Q: What does AM05 give for the (10-10) surface of wurtzite AlP (P63mc) (6.7 Å film)?
A: The ionization potential is 5.55 eV.

Q: What does rSCAN give for a two-dimensional crystal of SnSb2Te4 (R-3m) (2L)?
A: The ionization potential is 4.75 eV.

Task: estimate the HSE06@PBE result for the (110) surface of MgPb2SeTe2 (I4mm) (9.4 Å slab).
Answer: ionization potential 4.76 eV

Q: What does PBEsol+D3 give for the (010) surface of GaIn4As2Sb3 (Cm) (8.9 Å slab)?
A: The ionization potential is 4.62 eV.

Q: What does GGA-PBEsol give for the (0001) surface of beta-Ge3N4 (7.8 Å slab)?
A: The ionization potential is 5.85 eV.

Task: estimate the PBE+D3 result for a sheet of Bi2Te2S (R3m) (1 layer) (remark: doubtful).
Answer: ionization potential 5.26 eV

Q: What does GGA-PBEsol give for a neutral vacant selenium site (Va_Se) (site 1 of 3) in a sheet of PtSn2S3Se3 (calculated in a cell of 27 atoms) (remark: doubtful)?
A: The ionization potential is 5.26 eV.

Task: estimate the HSE06@PBE result for the (110) surface of zinc-blende SiGe (F-43m) (3.9 Å film, hydrogen-capped).
Answer: ionization potential 5.36 eV

Task: estimate the HSE06@PBE result for the (110) surface of chalcopyrite CdSiAs2 (I-42d) (8.5 Å slab).
Answer: ionization potential 5.48 eV

Task: estimate the TPSS result for neutral indium on the gallium site (In_Ga) in a sheet of GaInSe2 (calculated in a cell of 32 atoms).
Answer: ionization potential 5.96 eV

Q: What does PBE+D4 give for the (001) surface of rutile-type SiO2 (4.0 Å slab)?
A: The ionization potential is 7.12 eV.
As measured, SiO2 (amorphous) has an ionisation energy of 9.4 eV.

Q: What does DFT-LDA give for a sheet of PbPTe3 (R-3) (2 layers)?
A: The ionization potential is 5.33 eV.

Task: estimate the HSE06@PBE result for the (010) surface of Ta2O5 (Cmmm) (19.5 Å slab).
Answer: ionization potential 6.82 eV

Task: estimate the PBE+D3 result for a sheet of Ga2TeSe (R3m) (3 layers) (remark: doubtful).
Answer: ionization potential 5.42 eV

Q: What does HSE06@PBE give for the (001) surface of B1 AlN (10.1 Å slab)?
A: The ionization potential is 5.61 eV.
In the lab, AlN (P63mc) shows an ionisation energy of 9.5 eV (air-exposed epitaxial film, unchanged after sputter and anneal, synchrotron ARUPS).

Q: What does DFT-LDA give for the (0001) surface of β-Si3N4 (P63/m) (4.4 Å film)?
A: The ionization potential is 6.00 eV.